Ta2O5 [Pmmn], Hf substituting for Ta, 12.5% Hf by DFT (PBE) (remark: doubtful: the moment doesn't fit the electron count, so bands are partly filled on this k-mesh) -> net spin magnetic moment per cell 0.751 μB, max. atomic spin moment m$_{s}$ 0.160 μB
InTe (indium(II) telluride) [P6$_{3}$/mmc], substitutional Cd on the In site (Cd$_{In}$), under -1.2% of biaxial strain in the (0001) plane, 1 in 16 by PBE+D3(BJ) (remark: doubtful: the moment doesn't fit the electron count, so bands are partly filled on this k-mesh) -> net spin magnetic moment per cell 0.505 μB, max. atomic spin moment m$_{s}$ 0.020 μB
Mg2ZrO4 [Imma], neutral Zr vacancy, 28-atom cell by r2SCAN meta-GGA -> net spin magnetic moment per cell 4 μB, max. atomic spin moment m$_{s}$ 0.691 μB
WSeS (tungsten sulfide selenide) [P-6m2], neutral antisite Se on the W sublattice (Se$_{W}$) (next to 6 Se), 24-atom cell by HSE06 hybrid DFT (remark: doubtful) -> net spin magnetic moment per cell 0.500 μB, max. atomic spin moment m$_{s}$ 0.264 μB
half-Heusler TiPtGe [F-43m], Al substituting for Ge, 1 in 8 by DFT (PBE) (remark: doubtful) -> net spin magnetic moment per cell 0.412 μB, max. atomic spin moment m$_{s}$ 0.076 μB
MgCr2O4 [I41/amd], Cl substituting for O, 1 in 16 by DFT (PBEsol) (remark: doubtful) -> net spin magnetic moment per cell 0.115 μB, max. atomic spin moment m$_{s}$ 2.408 μB
ordered Ge$_{1.5}$Si$_{1.5}$N$_{4}$ [C2], substitutional Sb on the Ge site (Sb$_{Ge}$) (site 1 of 2), 1 in 6 by rev-vdW-DF2 (remark: doubtful) -> net spin magnetic moment per cell 0.110 μB, max. atomic spin moment m$_{s}$ 0.021 μB
β-trisilicon tetranitride, substitutional S on the N site (S$_{N}$) (site 1 of 2), 1 in 16 by DFT (PBE) (remark: doubtful) -> net spin magnetic moment per cell 0.159 μB, max. atomic spin moment m$_{s}$ 0.010 μB
TiSiC$_{2}$ [R3m], substitutional N on the C site (N$_{C}$) (next to 1 Si and 3 Ti), 6.25% N by DFT (PBEsol) (remark: doubtful) -> net spin magnetic moment per cell 0.363 μB, max. atomic spin moment m$_{s}$ 0.031 μB
Ca$_{2}$HfZrS$_{6}$ [R3], substitutional As on the S site (As$_{S}$) (site 2 of 2), 1 in 18 by DFT (PBE) -> net spin magnetic moment per cell 1 μB, max. atomic spin moment m$_{s}$ 0.307 μB
Sn4S7Se [P3m1], P substituting for S (site 3 of 7), 1 in 21 by r2SCAN+D3(BJ) -> net spin magnetic moment per cell 1 μB, max. atomic spin moment m$_{s}$ 0.303 μB
ScZnInO$_{4}$ [R3m], neutral antisite Zn on the In sublattice (Zn$_{In}$), 28-atom cell by DFT (PBE) (remark: doubtful: a missing or small moment may come from starting with too little spin, or none) -> net spin magnetic moment per cell 0.000 μB, max. atomic spin moment m$_{s}$ 0.000 μB
Zr$_{3}$GeO$_{8}$ [I-42m], substitutional In on the Zr site (In$_{Zr}$) (8-fold site), 1 in 6 by BLYP (remark: doubtful) -> net spin magnetic moment per cell 0.921 μB
TaVO$_{5}$ [Pnma], substitutional Sn on the Ta site (Sn$_{Ta}$), 1 in 4 by WC (remark: doubtful: the moment doesn't fit the electron count, so bands are partly filled on this k-mesh) -> net spin magnetic moment per cell 0.625 μB, max. atomic spin moment m$_{s}$ 0.197 μB
YLuSe₂F₂ [R3̄m], Zr on the Lu site, 1 out of 4 by PBEsol0 (remark: doubtful) -> net spin magnetic moment per cell 0.250 μB, max. atomic spin moment m$_{s}$ 0.127 μB
SnSiS2Se2 [C2], Al substituting for Si, under +3% of biaxial strain in the (001) plane ({110} on the underlying tetragonal axes), 1 in 5 by DFT (PBEsol) (remark: doubtful: the moment doesn't fit the electron count, so bands are partly filled on this k-mesh) -> net spin magnetic moment per cell 0.650 μB, max. atomic spin moment m$_{s}$ 0.099 μB
MgSiO$_{3}$ (magnesium metasilicate) [C2/m], neutral Mg-site vacancy (V$_{Mg}$), 30-atom cell by mBJ -> net spin magnetic moment per cell 1.937 μB, max. atomic spin moment m$_{s}$ 0.694 μB
naquite (iron monosilicide), neutral Fe-site vacancy (V$_{Fe}$), 32-atom cell by DFT (PBE) -> net spin magnetic moment per cell 2 μB, max. atomic spin moment m$_{s}$ 0.622 μB
La$_{2}$ScAlO$_{6}$ [R-3], substitutional Ti on the Sc site (Ti$_{Sc}$), 1 in 4 by vdW-DF-C09 -> net spin magnetic moment per cell 1 μB, max. atomic spin moment m$_{s}$ 0.691 μB
CdZn5O6 [P3m1], Cu substituting for Zn (site 1 of 5), 1 in 15 by r2SCAN meta-GGA -> net spin magnetic moment per cell 1.04 μB, max. atomic spin moment m$_{s}$ 0.632 μB
FeNi [R-3m], neutral interstitial O (O$_{i}$), 32-atom cell by r2SCAN+rVV10 (remark: doubtful) -> net spin magnetic moment per cell 54.95 μB
Ge$_{5}$Si [P6$_{3}$mc], neutral Ge-site vacancy (V$_{Ge}$) (site 5 of 5), 48-atom cell by DFT (PBE) (remark: doubtful) -> net spin magnetic moment per cell 0.222 μB, max. atomic spin moment m$_{s}$ 0.044 μB
Hf3ZrO8 [I-42m], neutral Hf vacancy (site 2 of 2), 24-atom cell by LAK -> net spin magnetic moment per cell 4 μB, max. atomic spin moment m$_{s}$ 0.665 μB
CdTe (cadmium(II) telluride) [P3m1], neutral antisite Cd on the Te sublattice (Cd$_{Te}$), 36-atom cell by DFT (PBEsol) (remark: doubtful) -> net spin magnetic moment per cell 0.247 μB, max. atomic spin moment m$_{s}$ 0.032 μB
Sc$_{3}$InAlN$_{5}$ [Cm], substitutional C on the N site (C$_{N}$) (next to 1 In and 5 Sc), 1 in 15 by r2SCAN meta-GGA (remark: doubtful: the moment doesn't fit the electron count, so bands are partly filled on this k-mesh) -> net spin magnetic moment per cell 0.524 μB, max. atomic spin moment m$_{s}$ 0.198 μB
SnS$_{2}$ (stannic sulfide) [I4$_{1}$/amd], substitutional P on the S site (P$_{S}$), 1 in 16 by DFT (PBE) -> net spin magnetic moment per cell 0.998 μB, max. atomic spin moment m$_{s}$ 0.285 μB
thortveitite-type scandium pyrosilicate, neutral antisite Sc on the Si sublattice (Sc$_{Si}$), 33-atom cell by r2SCAN+rVV10 -> net spin magnetic moment per cell 1 μB, max. atomic spin moment m$_{s}$ 0.341 μB
wurtzite aluminium arsenide [P6$_{3}$mc], neutral antisite Al on the As sublattice (Al$_{As}$), 36-atom cell by r2SCAN meta-GGA -> net spin magnetic moment per cell 1.999 μB, max. atomic spin moment m$_{s}$ 0.177 μB
ZrPtS$_{2}$Se$_{2}$, substitutional I on the S site (I$_{S}$) (next to 1 Pt and 2 Zr) in a sheet, 8.33% I by r2SCAN meta-GGA -> net spin magnetic moment per cell 1 μB, max. atomic spin moment m$_{s}$ 0.244 μB
ordered W$_{0.5}$Mo$_{0.5}$S$_{2}$ [P-3m1], substitutional Bi on the Mo site (Bi$_{Mo}$), 1 in 8 by optB88-vdW (remark: doubtful) -> net spin magnetic moment per cell 0.932 μB
PbFCl-type SrFCl, substitutional O on the F site (O$_{F}$), 12.5% O by WC -> net spin magnetic moment per cell 1 μB, max. atomic spin moment m$_{s}$ 0.753 μB
Al$_{5}$P$_{2}$As$_{2}$Sb [Imm2], substitutional Sn on the P site (Sn$_{P}$) (site 1 of 2), 1 in 6 by HSE06 hybrid DFT (remark: doubtful) -> net spin magnetic moment per cell 0.000 μB, max. atomic spin moment m$_{s}$ 0.000 μB